Computed values

MoTaHf (No. 107)
functional: DFT (r2SCAN)
density: 13.74 g/cm³
energy above competing phases: 79 meV/atom
cohesive energy: 6.70 eV/atom
states at Fermi level: 1.23 per eV per atom

NbBiSe2 (No. 187)
functional: r2SCAN+rVV10
formation energy: -0.66 eV per atom

silver(I) iodide (No. 187)
functional: r2SCAN+D4
formation energy: -0.21 eV per atom
observed: AgI (phase not stated): formation enthalpy = -61.84 kJ/mol, or -0.3205 eV/atom (298 K)

NaRbSiO3 (No. 7)
functional: DFT (r2SCAN)
largest coupling of a longitudinal thickness vibration: 2.9 %
largest longitudinal piezoelectric strain coefficient: 16.0 pC/N
largest longitudinal piezoelectric stress coefficient: 0.45 C/m²
largest transverse coefficient e31,f of a clamped film: 0.72 C/m²
largest longitudinal piezoelectric voltage coefficient: 224.2 mV m/N
largest harvesting figure e31,f²/ε: 7.5 GPa